Computed values

At the HSE06 hybrid DFT level, neutral O at an interstitial site in elemental silicon [No. 12] (calculated in a cell of 54 atoms) shows a computed widest gap near the Fermi level of 1.180 eV and a computed gap between filled and empty levels of 1.180 eV. Experimentally, undoped Si (diamond, Fd-3m) has a band gap of 1.11 eV (298 K). According to optB88-vdW, a Se-on-O substitution in BaCu2O2 [No. 141] (on 1 of 12 sublattice sites) has a computed widest gap near the Fermi level of 1.552 eV and a computed gap between filled and empty levels of 1.552 eV.